According to HSE06 ΔSCF on r2SCAN+rVV10 geometries, a surface Si atom (bonded to 3 N; 0.1 Å below the adsorbate-free surface's top heavy atom; one of 2 alike) beside reacted SiH4 (split into SiH3 (on N) and H (on Si)) on adsorbate-free β-Si$_{3}$N$_{4}$(10$\bar{1}$0) (coverage = 0.76/nm2) (remark: its lab check passed, but had no case like this; other products may be lower) has a core-level Si 2p3/2 binding energy (from the vacuum level of the adsorbate-free surface, calibrated to one measured line) of 108.62 eV and a core-level Si 2p3/2 binding-energy shift (relative to the substrate's own line) of 1.19 eV.